{"formula": "atomic Br adsorbed on bare RuAl(110)", "case": "coverage 1.00 per nm²", "xc": "rev-vdW-DF2", "min. d(Br–Ru), adsorbate Br to surface Ru [Å]": 2.58}
{"formula": "atomic bromine on Ru(0001) precovered with a monolayer of H at fcc hollow sites", "case": "coverage 0.99 per nm²", "xc": "rev-vdW-DF2", "remark": "a bond of the surface opens", "min. d(Br–Ru), adsorbate Br to surface Ru [Å]": 2.63}